{"compound": "Mg/Ta-substituted BaTiO3 in the perovskite structure (1 Ti-site Mg and 2 Ti-site Ta per 8 f.u.)", "system": "minimum-energy configuration among those sampled, fully optimized, Cm symmetry, a ≤ b ≤ c in pseudocubic notation", "method": "DFT (LDA)", "remark": "not checked against measurements; the cell is polar, so this may be a frozen ferroelectric's response; includes local shifts around the defects", "ionic polarisation (point-charge model, formal valences) [μC cm⁻²]": 11.2}